1. cesium rubidium gallium oxide CsRbGa2O4 (I-4, tetragonal): MGGAC mean electron effective mass 0.38 electron masses
2. Mg2Ga3AlO8 (R3m): DFT-LDA mean electron effective mass 0.29 electron masses
3. calcium palladium oxide Ca2PdO4 (Cmmm, orthorhombic): WC mean electron effective mass 1.44 electron masses
4. BaSr3I4Br4 (Pm): DFT (PBEsol) mean electron effective mass 0.48 electron masses
5. NaCu2PSe4 (I-42m, tetragonal): r2SCAN meta-GGA mean electron effective mass 0.19 electron masses
6. rubidium sodium zinc oxide RbNaZnO2 (I4mm, tetragonal): r²SCAN+D3(BJ) mean electron effective mass 0.55 electron masses
7. rubidium iridium telluride RbIrTe2 (P63/mmc, hexagonal): r2SCAN meta-GGA mean electron effective mass 0.26 electron masses
8. TlClBr2 (P1, triclinic): DFT-LDA mean electron effective mass 0.35 electron masses